{"compound": "MgCdZn2S4", "space_group": "Cm", "system": "+2.4% biaxial strain in the (001) plane, other dimensions held", "method": "PBEsol", "total (electronic + ionic) dielectric constant": 9}